First-principles data

The chromium-carbon pair (Cr(i)–C(Si)) in diamond cubic Si (Fd-3m) (charge 0, spin 2, about Cs symmetry, nucleus: Si with 1 C at 1.91 Å and 3 Si at 2.37 to 2.42 Å, 3.8 Å from the atom with the most spin) was studied in r2SCAN on HSE06 geometries (remark: the isotropic part lacks core polarization), where its isotropic ²⁹Si hyperfine coupling a equals -9.98 MHz and its axial ²⁹Si hyperfine coupling b (A∥ = a + 2b) equals -0.74 MHz.

N on C's site next to a vacancy of Si in 4H-SiC (P63mc) (4H polytype, charge 0, spin 3/2, on the hexagonal site of C and the quasi-cubic site of Si, about Cs symmetry, nucleus: Si with 4 C at 1.84 to 1.89 Å, 1.84 Å from the atom with the most spin, mean of 3 alike) was studied in r2SCAN on HSE06 geometries (remark: a state with opposed spins is lower; not HSE06's ground state; the isotropic part lacks core polarization), where its isotropic ²⁹Si hyperfine coupling a equals 11.0 MHz and its axial ²⁹Si hyperfine coupling b (A∥ = a + 2b) equals 0.11 MHz.

The vacancy-germanium pair (V(Si)–Ge(Si)) in beta-Si3N4 (charge -1, spin 1/2, about C1 symmetry, nucleus: Si with 4 N at 1.69 to 1.74 Å, 1.69 Å from the atom with the most spin) was studied in PBEsol on HSE06 geometries (remark: the isotropic part lacks core polarization), where its isotropic ²⁹Si hyperfine coupling a equals 17.3 MHz and its axial ²⁹Si hyperfine coupling b (A∥ = a + 2b) equals -2.07 MHz.

Within PBEsol on HSE06 geometries, a silicon-site vacancy in zinc-blende Si0.5Ge0.5 (an ordered alloy, charge -2, spin 1, about C3v symmetry, nucleus: Si with 4 Ge at 2.40 Å, 6.2 Å from the atom with the most spin, mean of 3 alike) (remark: the ground state is unsure; the isotropic part lacks core polarization) is found to have an isotropic ²⁹Si hyperfine coupling a of -4.46 MHz and an axial ²⁹Si hyperfine coupling b (A∥ = a + 2b) of -0.62 MHz.

The nitrogen-carbon pair (N(O)–C(Si)) in low quartz (SiO2) (charge 0, spin 1/2, about C1 symmetry, nucleus: Si with 4 O at 1.61 to 1.64 Å, 3.62 Å from the atom with the most spin) was studied in PBEsol on HSE06 geometries (remark: the isotropic part lacks core polarization), where its isotropic ²⁹Si hyperfine coupling a equals -1.74 MHz and its axial ²⁹Si hyperfine coupling b (A∥ = a + 2b) equals -0.77 MHz.